HSE06 predicts that Be2Zn3S3Te2 (R3m) has an energy of formation of -0.73 eV/atom.

PET-OMat-S+D3(BJ) (machine-learned potential) gives CaMg2NSb (P4/mmm, no. 123) an energy of formation of -0.87 eV/atom.

PET-OMat-S (machine-learned potential) gives Zr4TiAg (P4/mmm) an energy of formation of -0.01 eV/atom.

r2SCAN predicts that Mg2In2O5 (R3m) has an energy of formation of -2.22 eV/atom.

PBEsol gives LiInSeS (I212121, no. 24) an energy of formation of -0.90 eV/atom.

r2SCAN gives RbScGeBr3Cl3 (P1, no. 1) an energy of formation of -1.78 eV/atom.

optB86b-vdW predicts that BaCu2AlS4 (I-42m, no. 121) (remark: doubtful: it includes the strain energy of another functional's geometry) has an energy of formation of -1.10 eV/atom.

MACE-MPA-0 (machine-learned potential) gives WMo3Ru4 (P-6m2, no. 187) an energy of formation of 0.08 eV/atom.

vdW-DF-cx predicts that MgFe2O3 (Immm, no. 71) (remark: doubtful: it includes the strain energy of another functional's geometry) has an energy of formation of -1.62 eV/atom.

PET-MAD-S 1.6 (machine-learned potential) gives Sn2Pb2STe2Se (Pm, no. 6) (remark: doubtful: it includes the strain energy of another functional's geometry) an energy of formation of -0.44 eV/atom.

HSE06 gives Sc3ZrSn2 (P-4m2) (remark: doubtful: it includes the strain energy of another functional's geometry) an energy of formation of -0.63 eV/atom.

PBEsol predicts that Cu2InGaTe4 (I-42m, no. 121) has an energy of formation of -0.22 eV/atom.